Computed values

WSeTe in P63mc | HSE06@PBE | calculated smallest direct gap 1.752 eV
S3SeZn4 in P3m1 | GW (G₀W₀@PBE) | calculated smallest direct gap 2.776 eV